DFT results

r²SCAN+rVV10 with HSE06 band edges gives I-4 ZnAl2Te4(100) on F-43m TiPtSn(100) a valence offset (film less substrate) of -0.55 eV and a conduction offset (film less substrate) of 0.44 eV.
r²SCAN+rVV10 gives Ru(0001) on HfO2(111) (baddeleyite structure) a spacing of 1.75 Å.
r²SCAN+rVV10 predicts that a tetragonal ZrH2 (112)/tetragonal Zr3GeO8 (001) junction has a shortest distance across of 1.94 Å and an interface dipole of -1.33 eV.
r²SCAN with HSE06 band edges gives a RhGe contact to AlGaSb2 (110) (remark: this method failed a lab check: a barrier's change between two contacts on one III–V crystal; this method failed a lab check: a barrier's change between two nitrides or other such compounds on Si or Ge) an electron barrier of 0.55 eV and a hole barrier of 0.29 eV.
r²SCAN with HSE06 band edges predicts that a crystalline IrNb electrode on a-Al2O3, with 7 O/nm² at the interface (remark: a learned potential made the glass; doubtful) has a hole barrier of 3.74 eV.
r²SCAN with HSE06 band edges gives a Hf3Re electrode on a-Al2O3 (remark: a learned potential made the glass; doubtful) a hole barrier of 4.723 eV.
r²SCAN+rVV10 gives the Cu3Au (111)/Nb2O5 (110) interface a spacing of 2.12 Å.
r²SCAN+rVV10 predicts that a tetragonal MnO2 (100)/zircon-type NbBO4 (110) junction has a work of separation of 1.94 J/m², a shortest distance across of 1.81 Å and an interface dipole of 0.30 eV.